MnCr$_2$VTe$_6$ in P$\bar{3}$1m
functional: r2SCAN
calculated E$_{gap}$: 0.0 eV